First-principles data

amorphous SiO2 with 4.1 OH per nm², band of the antisymmetric C-H stretch of CH2 bonded to C and O (mixed with the antisymmetric C-H stretch of CH3 bonded to C; one mode per cell) at the reacting site after the step O-H* + SiMe3(OEt) → O-SiMe2(OEt)* + CH4, 1.5 nm² cell
functional: GGA-PBEsol
remark: one small patch, and a learned potential made the glass; the product may have lower forms
average interatomic distance in the bonds that stretch: 1.105 angstrom

amorphous In-Ga-O with In:Ga = 1:1, In atom (neighbours O at 2.10, 2.12, 2.13, 2.13 and 2.20 Å; nearest metal Ga at 2.95 Å; 2.36 Å from the defect) at an O vacancy (charge +2; the missing O was bonded to 1 In and 2 Ga; nearest metals Ga at 1.9 Å, Ga at 2.1 Å, In at 2.4 Å, In at 3.4 Å and In at 3.6 Å)
functional: LAK on r²SCAN geometries
remark: such values missed their lab check, which had only other elements; a learned potential made the glass; the sign means little, as η is near 1
¹¹⁵In nuclear quadrupole coupling constant (C_Q): 202 MHz
electric field gradient asymmetry parameter: 0.94